Simulation summary

alpha-cristobalite SiO₂ (101) surface carrying 4.9 × 10¹⁴ single silanols/cm², band of the O-H stretch of weakly hydrogen-bonded OH bonded to Si (the lower in wavenumber of 2 such; one mode per cell) at the reacting site before the step O-SiMe3* + HfCl4 → O-HfCl3* + SiMe3Cl (earlier: SiMe3(NMe2) binds at O-H and loses NMe2 as HNMe2), 1.6 nm² cell / rev-vdW-DF2 (remark: such values missed their lab check in r2SCAN+rVV10) / harmonic wavenumber 3542 cm-1
amorphous InGaZnO₄ with a surface OH density of 6.9 nm⁻², band of the torsion of OH bonded to Ga (one mode per cell) at the reacting site before the step O-H* + Si2Cl6 → O-Si(SiCl3)Cl2* + HCl (SiCl3 = trichlorosilyl), 1.2 nm² cell / PBEsol (remark: such values missed their lab check in r2SCAN+rVV10; one small patch, and a learned potential made the glass) / harmonic wavenumber 581 cm-1
clean monoclinic HfO₂(1̄11) surface, band of the rock of CH3 bonded to N (the highest in wavenumber of 3 such; 2 modes per cell) at the reacting site after the step SiMe2(NMe2)2 → SiMe2(NMe2)* + NMe2*, 1.3 nm² cell / r2SCAN+rVV10 (remark: such values missed their lab check in r2SCAN+rVV10; the product may have lower forms) / harmonic wavenumber (intensity-weighted mean) 1256 cm-1
Si(100)-(2×1):H with one H bonded to each Si of every dimer, band of the bend of SiH bonded to three Si (6 modes per cell) at the reacting site before the step Si-H* + Hf(NEt2)4 → Si-Hf(NEt2)3* + HNEt2, 1.2 nm² cell / PBEsol / harmonic wavenumber (intensity-weighted mean) 585 cm-1
tetragonal germanium dioxide, nitrogen at the oxygen position neighboring arsenic at the germanium position, charge 0, Cs symmetry, local vibrational mode: the only one / RPBE at r2SCAN's lattice (remark: its lab check passed, but had no case like this) / harmonic wavenumber 968 cm-1
wurtzite gallium nitride, fluorine interstitial defect neighboring boron at the gallium position, charge -1, C3v symmetry, local vibrational mode: the highest of 7, shared by the defect's B and F / PBEsol at r2SCAN's lattice / harmonic wavenumber 1136 cm-1
β-Si3N4(0001) with 6.0 NH2 and 6.0 NH per nm², band of the Si-N stretch of NH2 bonded to Si (mixed with the rock of NH2 bonded to Si; one mode per cell) at the reacting site after the step N-MoCl4* + NH3 → N-MoCl3(NH2)* + HCl (earlier: MoCl5 binds at N-H and loses Cl as HCl; one surface proton had also moved), 1.5 nm² cell / PBEsol (remark: such values missed their lab check in r2SCAN+rVV10; the product may have lower forms) / harmonic wavenumber 886 cm-1
bare Ru(0001), band of the rock of CH3 bonded to three Ru (6 modes per cell) at the reacting site after the step AlMe2* → AlMe* + Me* (earlier: AlMe3 monomer dissociates at its bond to Me), 1.0 nm² cell / rev-vdW-DF2 (remark: such values missed their lab check in r2SCAN+rVV10; one Me had left the Al atom beforehand, which the equation doesn't show; the product may have lower forms) / harmonic wavenumber (intensity-weighted mean) 447 cm-1